Relaxed structures from a DFT study of Si on Al's site at the Al core of the 30° Shockley partial in AlSb (F-43m)

They can include metastable forms and reference structures, such as a clean host or a free molecule. Learned potentials proposed many of the starting structures, and made any amorphous part.

The defect in the perfect supercell (Al287Sb288Si, charge -1), relaxed in r2SCAN:
576
Lattice="22.7057 -21.4071 0 22.7057 21.4071 0 0 0 17.4789" pbc="T T T"
Sb 17.661 -15.166 -0.001
Sb 25.23 -15.164 -0.001
Al 20.183 -14.274 -0.002
Al 27.754 -14.269 -0.002
Sb 20.184 -11.597 -0.001
Sb 27.758 -11.595 -0.001
Al 15.138 -10.705 -0.002
Al 22.708 -10.705 -0.001
Al 30.279 -10.688 -0.001
Sb 15.138 -8.028 -0.002
Sb 22.707 -8.029 -0.001
Sb 30.269 -8.018 0.023
Al 17.661 -7.136 -0.001
Al 25.232 -7.138 0
Sb 17.661 -4.46 -0.001
Sb 25.23 -4.461 0.001
Sb 32.791 -4.456 0.003
Sb 40.366 -4.457 0.006
Al 12.614 -3.566 -0.002
Al 20.184 -3.568 -0.001
Al 27.755 -3.572 0.002
Sb 27.754 -0.894 0.001
Sb 35.309 -0.892 0.023
Al 22.708 0 -0.001
Al 30.279 -0.003 0.002
Al 37.829 -0.011 -0.001
Sb 7.569 2.677 -0.002
Sb 30.276 2.675 0
Sb 37.844 2.669 -0.002
Al 32.8 3.565 -0.001
Al 35.321 7.133 -0.001
Sb 12.611 9.81 0.006
Al 21.443 -17.841 2.183
Sb 21.445 -15.165 2.184
Sb 29.014 -15.163 2.184
Al 16.399 -14.274 2.183
Al 23.968 -14.272 2.184
Sb 16.399 -11.597 2.184
Sb 23.969 -11.597 2.184
Sb 31.534 -11.595 2.183
Al 11.353 -10.704 2.183
Al 18.923 -10.705 2.184
Al 26.494 -10.704 2.184
Al 34.056 -10.698 2.194
Sb 11.353 -8.028 2.183
Sb 18.922 -8.029 2.184
Sb 26.48 -8.028 2.192
Sb 34.058 -8.031 2.191
Al 13.876 -7.135 2.183
Al 21.446 -7.137 2.185
Al 29.002 -7.139 2.194
Al 36.589 -7.141 2.171
Sb 6.307 -4.46 2.182
Sb 13.876 -4.459 2.183
Sb 21.445 -4.461 2.184
Sb 29.011 -4.461 2.191
Sb 36.584 -4.459 2.191
Al 8.829 -3.567 2.183
Al 16.399 -3.567 2.183
Al 23.969 -3.57 2.185
Al 31.535 -3.568 2.184
Al 39.098 -3.569 2.194
Sb 1.259 -0.894 2.183
Sb 8.83 -0.891 2.183
Sb 16.399 -0.891 2.183
Sb 23.969 -0.894 2.184
Sb 31.536 -0.89 2.191
Sb 39.103 -0.892 2.183
Al 3.781 -0.001 2.183
Al 11.353 0.004 2.183
Al 18.922 0.002 2.182
Al 26.493 -0.002 2.185
Al 34.057 0.011 2.193
Al 41.624 -0.004 2.183
Sb 3.784 2.675 2.183
Sb 11.354 2.679 2.183
Sb 18.922 2.678 2.179
Sb 26.492 2.674 2.183
Sb 34.056 2.685 2.192
Sb 41.627 2.674 2.183
Al 6.307 3.569 2.183
Al 13.878 3.573 2.182
Al 21.445 3.569 2.181
Al 29.015 3.567 2.184
Al 36.582 3.564 2.183
Sb 13.878 6.247 2.181
Sb 21.444 6.244 2.177
Sb 29.014 6.243 2.182
Sb 36.583 6.241 2.184
Al 8.832 7.139 2.183
Al 23.967 7.136 2.18
Al 31.537 7.134 2.183
Al 16.398 7.153 2.174
Sb 16.387 9.831 2.161
Sb 23.966 9.812 2.177
Sb 31.537 9.811 2.182
Al 18.915 10.708 2.169
Al 26.488 10.703 2.18
Sb 18.899 13.383 2.161
Sb 26.488 13.379 2.178
Al 21.427 14.267 2.174
Al 29.01 14.271 2.181
Sb 21.442 16.944 2.181
Al 23.963 17.836 2.182
Sb 22.705 -18.733 4.369
Al 25.228 -17.84 4.369
Sb 17.66 -15.166 4.369
Sb 25.23 -15.164 4.369
Al 20.183 -14.274 4.369
Al 27.753 -14.27 4.369
Sb 12.615 -11.596 4.368
Sb 20.184 -11.597 4.369
Sb 27.753 -11.595 4.37
Al 15.138 -10.704 4.369
Al 22.707 -10.705 4.37
Al 30.278 -10.701 4.37
Sb 15.138 -8.028 4.369
Sb 22.702 -8.029 4.373
Sb 30.272 -8.026 4.376
Al 10.091 -7.135 4.367
Al 17.661 -7.136 4.369
Al 25.225 -7.137 4.377
Al 32.801 -7.144 4.373
Sb 10.091 -4.459 4.368
Sb 17.66 -4.46 4.368
Sb 25.228 -4.461 4.372
Sb 32.801 -4.464 4.367
Sb 40.367 -4.466 4.371
Al 5.043 -3.568 4.367
Al 12.614 -3.566 4.368
Al 20.184 -3.568 4.369
Al 27.753 -3.57 4.373
Al 35.328 -3.57 4.373
Sb 5.045 -0.892 4.368
Sb 12.615 -0.89 4.368
Sb 20.184 -0.892 4.367
Sb 27.752 -0.893 4.372
Sb 35.317 -0.891 4.376
Sb 42.887 -0.896 4.368
Al 7.568 0.002 4.368
Al 15.138 0.003 4.368
Al 22.708 -0.001 4.368
Al 30.276 -0.001 4.373
Al 37.841 -0.006 4.37
Sb 7.569 2.677 4.368
Sb 15.138 2.677 4.367
Sb 22.707 2.675 4.365
Sb 30.274 2.676 4.371
Sb 37.842 2.673 4.37
Al 10.093 3.572 4.368
Al 17.661 3.573 4.363
Al 25.23 3.567 4.367
Al 32.797 3.571 4.376
Al 40.365 3.564 4.369
Sb 10.094 6.247 4.369
Sb 17.659 6.248 4.358
Sb 25.23 6.243 4.365
Sb 32.797 6.247 4.372
Al 12.619 7.14 4.368
Al 20.182 7.139 4.361
Al 27.752 7.135 4.367
Al 35.321 7.134 4.369
Sb 12.62 9.812 4.371
Sb 20.179 9.814 4.356
Sb 27.752 9.811 4.365
Al 15.142 10.717 4.362
Al 22.702 10.703 4.361
Al 30.274 10.703 4.367
Sb 15.126 13.387 4.388
Sb 22.701 13.379 4.357
Sb 30.274 13.38 4.366
Al 17.648 14.262 4.362
Al 25.223 14.269 4.362
Sb 25.227 16.946 4.367
Al 20.18 17.833 4.368
Al 22.702 21.404 4.368
Sb 18.922 2.677 6.548
Al 21.445 3.568 6.549
Sb 21.445 6.243 6.546
Al 16.403 7.137 6.548
Al 23.967 7.136 6.549
Sb 16.401 9.808 6.54
Sb 23.968 9.811 6.545
Al 18.922 10.703 6.545
Al 26.489 10.703 6.549
Sb 18.925 13.378 6.54
Sb 26.489 13.38 6.547
Al 21.444 14.267 6.548
Al 21.443 -17.842 6.554
Sb 21.445 -15.165 6.554
Sb 29.015 -15.162 6.554
Al 16.399 -14.274 6.554
Al 23.968 -14.272 6.554
Sb 16.399 -11.597 6.554
Sb 23.969 -11.596 6.555
Sb 31.541 -11.592 6.555
Al 11.353 -10.704 6.553
Al 18.922 -10.705 6.554
Al 26.493 -10.704 6.556
Sb 11.353 -8.028 6.553
Sb 18.92 -8.029 6.555
Sb 26.493 -8.027 6.559
Sb 34.064 -8.026 6.559
Al 13.876 -7.135 6.553
Al 21.444 -7.137 6.558
Al 29.019 -7.138 6.565
Al 36.594 -7.145 6.579
Sb 6.307 -4.46 6.552
Sb 13.876 -4.459 6.553
Sb 21.444 -4.46 6.555
Sb 29.017 -4.461 6.557
Sb 36.581 -4.466 6.559
Al 8.829 -3.567 6.553
Al 16.399 -3.567 6.553
Al 23.968 -3.569 6.556
Al 31.544 -3.574 6.554
Al 39.105 -3.578 6.558
Sb 1.261 -0.894 6.553
Sb 8.83 -0.891 6.553
Sb 16.399 -0.892 6.552
Sb 23.967 -0.892 6.554
Sb 31.538 -0.896 6.557
Sb 39.103 -0.898 6.555
Al 3.782 0 6.553
Al 11.353 0.003 6.553
Al 18.922 0.002 6.551
Al 26.491 -0.001 6.556
Al 34.062 -0.006 6.564
Al 41.624 -0.006 6.554
Sb 3.785 2.676 6.553
Sb 11.354 2.678 6.553
Sb 26.49 2.676 6.554
Sb 34.059 2.673 6.558
Sb 41.627 2.672 6.554
Al 6.308 3.57 6.554
Al 13.878 3.572 6.553
Al 29.014 3.568 6.555
Al 36.582 3.564 6.556
Sb 13.879 6.245 6.553
Sb 29.013 6.244 6.553
Sb 36.582 6.241 6.554
Al 8.834 7.14 6.555
Al 31.536 7.137 6.556
Sb 31.535 9.813 6.554
Al 11.362 10.706 6.559
Al 29.011 14.271 6.55
Sb 21.444 16.944 6.552
Al 23.964 17.836 6.552
Sb 22.705 -18.734 8.739
Al 25.228 -17.84 8.739
Sb 17.66 -15.167 8.739
Sb 25.231 -15.164 8.739
Al 20.183 -14.274 8.739
Al 27.754 -14.27 8.74
Sb 12.614 -11.597 8.738
Sb 20.184 -11.597 8.739
Sb 27.756 -11.594 8.74
Al 15.137 -10.705 8.739
Al 22.708 -10.704 8.74
Al 30.282 -10.701 8.742
Sb 15.136 -8.028 8.739
Sb 22.708 -8.028 8.741
Sb 30.285 -8.026 8.749
Al 10.09 -7.135 8.737
Al 17.659 -7.136 8.74
Al 25.234 -7.137 8.744
Sb 10.091 -4.459 8.738
Sb 17.66 -4.46 8.739
Sb 25.23 -4.461 8.74
Sb 32.803 -4.464 8.74
Sb 40.363 -4.47 8.743
Al 5.044 -3.568 8.737
Al 12.614 -3.566 8.738
Al 20.183 -3.567 8.739
Al 27.756 -3.571 8.741
Sb 5.045 -0.892 8.738
Sb 12.614 -0.89 8.738
Sb 20.183 -0.892 8.737
Sb 27.753 -0.894 8.741
Sb 35.322 -0.904 8.748
Sb 42.887 -0.898 8.739
Al 7.568 0.002 8.738
Al 15.138 0.002 8.737
Al 22.706 0.001 8.739
Al 30.278 -0.003 8.741
Al 37.843 -0.009 8.742
Sb 7.57 2.678 8.738
Sb 15.139 2.676 8.737
Sb 22.706 2.676 8.736
Sb 30.275 2.674 8.739
Sb 37.843 2.67 8.74
Al 10.093 3.573 8.738
Al 17.663 3.57 8.734
Al 25.229 3.568 8.738
Al 32.8 3.563 8.744
Al 40.365 3.563 8.739
Sb 10.096 6.247 8.739
Sb 17.662 6.242 8.734
Sb 25.228 6.244 8.735
Sb 32.797 6.241 8.74
Al 12.62 7.145 8.738
Al 20.184 7.135 8.731
Al 27.75 7.136 8.737
Al 35.32 7.133 8.74
Sb 12.623 9.817 8.743
Sb 20.188 9.808 8.728
Sb 27.75 9.813 8.736
Al 15.153 10.707 8.732
Al 22.706 10.703 8.731
Al 30.273 10.705 8.738
Sb 22.708 13.378 8.733
Sb 30.273 13.381 8.736
Al 17.662 14.255 8.732
Al 25.227 14.269 8.734
Sb 25.229 16.946 8.736
Al 20.176 17.831 8.738
Al 22.702 21.403 8.738
Al 32.817 -7.143 8.753
Al 35.333 -3.585 8.753
Sb 15.141 13.377 8.757
Al 21.442 -17.843 10.924
Sb 21.445 -15.166 10.924
Sb 29.017 -15.161 10.924
Al 16.398 -14.275 10.924
Al 23.969 -14.272 10.924
Sb 16.399 -11.598 10.923
Sb 23.971 -11.596 10.925
Sb 31.545 -11.591 10.925
Al 11.352 -10.704 10.923
Al 18.922 -10.705 10.924
Al 26.496 -10.703 10.927
Sb 11.352 -8.028 10.922
Sb 18.921 -8.029 10.924
Sb 26.498 -8.027 10.929
Sb 34.109 -8.02 10.918
Al 13.875 -7.135 10.923
Al 21.445 -7.137 10.925
Al 29.027 -7.139 10.937
Sb 6.307 -4.459 10.922
Sb 13.875 -4.459 10.923
Sb 21.444 -4.46 10.923
Sb 29.015 -4.462 10.926
Sb 36.59 -4.51 10.918
Al 8.829 -3.566 10.923
Al 16.398 -3.567 10.923
Al 23.969 -3.569 10.924
Al 31.54 -3.571 10.922
Al 39.098 -3.583 10.935
Sb 1.259 -0.894 10.923
Sb 8.83 -0.89 10.923
Sb 16.399 -0.892 10.923
Sb 23.968 -0.892 10.923
Sb 31.538 -0.894 10.926
Sb 39.104 -0.903 10.925
Al 3.781 0 10.923
Al 11.353 0.005 10.923
Al 18.922 0.001 10.922
Al 26.492 -0.001 10.925
Al 34.066 -0.013 10.937
Al 41.623 -0.008 10.925
Sb 3.785 2.676 10.923
Sb 11.355 2.68 10.924
Sb 18.922 2.676 10.92
Sb 26.49 2.675 10.923
Sb 34.06 2.667 10.928
Sb 41.627 2.67 10.924
Al 6.308 3.571 10.924
Al 13.879 3.573 10.921
Al 21.445 3.57 10.921
Al 29.014 3.567 10.924
Al 36.583 3.56 10.926
Sb 13.882 6.245 10.92
Sb 21.444 6.245 10.919
Sb 29.013 6.244 10.922
Sb 36.582 6.239 10.924
Al 8.836 7.142 10.925
Al 16.403 7.148 10.917
Al 23.966 7.137 10.92
Al 31.536 7.135 10.924
Sb 16.401 9.815 10.919
Sb 23.966 9.812 10.919
Sb 31.535 9.812 10.922
Al 11.365 10.714 10.936
Al 18.919 10.706 10.906
Al 26.487 10.704 10.921
Sb 18.919 13.376 10.919
Sb 26.49 13.38 10.92
Al 21.434 14.264 10.916
Al 29.011 14.272 10.921
Sb 21.445 16.941 10.92
Al 23.963 17.836 10.921
Al 36.681 -7.207 11.027
Sb 22.705 -18.736 13.108
Al 25.227 -17.84 13.108
Sb 17.66 -15.169 13.108
Sb 25.232 -15.163 13.109
Al 20.182 -14.275 13.108
Al 27.755 -14.268 13.109
Sb 12.615 -11.597 13.107
Sb 20.184 -11.598 13.108
Sb 27.761 -11.592 13.111
Al 15.137 -10.705 13.108
Al 22.707 -10.705 13.109
Al 30.288 -10.698 13.111
Sb 15.137 -8.028 13.108
Sb 22.707 -8.029 13.109
Sb 30.3 -8.023 13.122
Al 10.09 -7.135 13.107
Al 17.66 -7.136 13.108
Al 25.232 -7.138 13.111
Al 32.832 -7.127 13.086
Sb 10.091 -4.459 13.107
Sb 17.66 -4.46 13.108
Sb 25.229 -4.461 13.109
Sb 32.79 -4.456 13.113
Sb 40.369 -4.51 13.096
Al 5.043 -3.567 13.107
Al 12.614 -3.566 13.108
Al 20.184 -3.568 13.109
Al 27.754 -3.571 13.111
Al 35.322 -3.605 13.086
Sb 5.046 -0.891 13.107
Sb 12.615 -0.89 13.108
Sb 20.183 -0.892 13.108
Sb 27.754 -0.894 13.11
Sb 35.323 -0.918 13.122
Sb 42.882 -0.905 13.109
Al 7.568 0.004 13.108
Al 15.138 0.003 13.107
Al 22.707 0 13.108
Al 30.278 -0.002 13.111
Al 37.842 -0.016 13.111
Sb 7.572 2.68 13.108
Sb 15.138 2.678 13.107
Sb 22.706 2.676 13.106
Sb 30.275 2.675 13.108
Sb 37.842 2.664 13.111
Al 10.095 3.579 13.108
Al 17.662 3.572 13.104
Al 25.229 3.568 13.107
Al 32.799 3.565 13.11
Al 40.363 3.56 13.109
Sb 17.661 6.245 13.101
Sb 25.228 6.244 13.105
Sb 32.797 6.242 13.108
Sb 10.101 6.254 13.109
Al 20.181 7.143 13.103
Al 27.751 7.136 13.107
Al 35.32 7.133 13.108
Al 12.626 7.156 13.102
Sb 12.663 9.825 13.097
Sb 20.176 9.816 13.101
Sb 27.751 9.812 13.106
Al 22.698 10.703 13.103
Al 30.273 10.704 13.107
Al 15.162 10.846 13.067
Sb 22.705 13.379 13.101
Sb 30.273 13.38 13.107
Al 17.534 14.2 13.067
Al 25.225 14.27 13.104
Sb 25.228 16.947 13.106
Al 20.167 17.821 13.102
Al 22.697 21.401 13.108
Sb 15.011 13.468 13.344
Sb 16.387 9.824 15.244
Sb 18.906 13.387 15.243
Al 21.44 -17.846 15.292
Sb 21.444 -15.168 15.293
Sb 29.02 -15.157 15.293
Al 16.398 -14.274 15.293
Al 23.967 -14.273 15.293
Sb 16.399 -11.598 15.293
Sb 23.969 -11.597 15.293
Sb 31.558 -11.576 15.296
Al 11.353 -10.704 15.292
Al 18.922 -10.705 15.293
Al 26.494 -10.703 15.295
Sb 11.353 -8.028 15.292
Sb 18.922 -8.029 15.293
Sb 26.495 -8.028 15.294
Sb 34.073 -8.03 15.28
Al 13.876 -7.135 15.293
Al 21.445 -7.137 15.294
Al 29.024 -7.142 15.308
Sb 6.307 -4.459 15.292
Sb 13.876 -4.459 15.293
Sb 21.445 -4.461 15.293
Sb 29.012 -4.464 15.295
Sb 36.589 -4.473 15.28
Al 8.829 -3.566 15.292
Al 16.399 -3.567 15.293
Al 23.97 -3.569 15.294
Al 31.534 -3.567 15.305
Al 39.123 -3.607 15.28
Sb 1.26 -0.894 15.291
Sb 8.83 -0.89 15.292
Sb 16.399 -0.891 15.292
Sb 23.969 -0.893 15.293
Sb 31.539 -0.89 15.295
Sb 39.093 -0.92 15.296
Al 3.782 0.001 15.292
Al 11.353 0.004 15.292
Al 18.922 0.003 15.292
Al 26.493 -0.002 15.295
Al 34.068 -0.01 15.308
Al 41.613 -0.015 15.292
Sb 3.787 2.678 15.292
Sb 11.355 2.679 15.292
Sb 18.922 2.678 15.291
Sb 26.491 2.675 15.292
Sb 34.059 2.669 15.293
Sb 41.623 2.666 15.293
Al 6.31 3.574 15.292
Al 13.878 3.576 15.291
Al 21.445 3.571 15.291
Al 29.015 3.566 15.293
Al 36.581 3.562 15.294
Sb 13.88 6.249 15.288
Sb 21.443 6.245 15.288
Sb 29.013 6.243 15.291
Sb 36.582 6.24 15.293
Al 23.966 7.137 15.29
Al 31.536 7.135 15.293
Al 8.838 7.153 15.292
Al 16.4 7.155 15.28
Sb 23.965 9.812 15.288
Sb 31.536 9.811 15.291
Al 11.396 10.7 15.28
Al 18.907 10.714 15.287
Al 26.487 10.704 15.29
Sb 26.488 13.38 15.29
Al 21.426 14.264 15.28
Al 29.01 14.271 15.292
Sb 21.441 16.942 15.287
Al 23.961 17.836 15.29
Si 35.792 -6.578 16.657
Al 15.129 10.701 17.432
Al 17.661 14.28 17.431
Sb 22.705 -18.733 17.477
Al 25.228 -17.84 17.477
Sb 12.615 -11.597 17.477
Al 10.091 -7.135 17.477
Al 32.817 -7.138 17.467
Sb 10.092 -4.459 17.477
Al 5.042 -3.568 17.476
Al 35.329 -3.587 17.466
Sb 5.045 -0.892 17.477
Sb 12.615 -0.89 17.477
Sb 20.184 -0.892 17.477
Sb 42.886 -0.895 17.476
Al 7.567 0.002 17.477
Al 15.138 0.004 17.477
Sb 15.138 2.679 17.475
Sb 22.707 2.676 17.475
Al 10.092 3.573 17.476
Al 17.66 3.577 17.474
Al 25.23 3.567 17.477
Al 40.364 3.563 17.477
Sb 10.093 6.247 17.477
Sb 25.229 6.243 17.474
Sb 32.798 6.242 17.477
Sb 17.657 6.252 17.468
Al 12.618 7.138 17.474
Al 20.181 7.14 17.472
Al 27.752 7.135 17.476
Sb 20.179 9.814 17.467
Sb 27.751 9.811 17.474
Al 22.7 10.704 17.472
Al 30.274 10.703 17.476
Sb 15.138 13.379 17.459
Sb 22.696 13.38 17.468
Sb 30.274 13.38 17.476
Al 25.219 14.269 17.473
Sb 25.226 16.946 17.475
Al 20.182 17.835 17.473
Al 22.702 21.404 17.476
